LiMn3Fe2S6 in C2 | r2SCAN | enthalpy of formation: -0.96 eV per atom
Na2TlBi in Fm-3m | r2SCAN | enthalpy of formation: -0.38 eV per atom
double perovskite Gd2MgTiO6 | r2SCAN | enthalpy of formation: -3.53 eV per atom
YScPt2 in Pmmn, No. 59 | r2SCAN | enthalpy of formation: -1.30 eV per atom
YAlN2 in P4/nmm, No. 129 | HSE06 | enthalpy of formation: -1.40 eV per atom
ZrCr2H4 in I41/a, No. 88 | r2SCAN | enthalpy of formation: -0.22 eV per atom
LiPO3 in Cc, No. 9 | r2SCAN | enthalpy of formation: -2.44 eV per atom; vs observed: LiPO3 (monoclinic, P2/c): formation enthalpy = -1254.8 kJ/mol (298 K)
PtGaSe3 in P3m1, No. 156 | r2SCAN+rVV10 | enthalpy of formation: -0.53 eV per atom